Simulation summary

HSE gives TlSbF6 in R-3 a calculated band gap of 5.69 eV. HSE gives ThTeBr2 in Cmc21 a calculated band gap of 2.20 eV. HSE gives cubic perovskite barium zirconate a calculated band gap of 4.71 eV. When it is measured, the band gap is 5.3 eV (cubic perovskite). r²SCAN predicts that CaLuInO4 in Imma has a calculated band gap of 2.81 eV.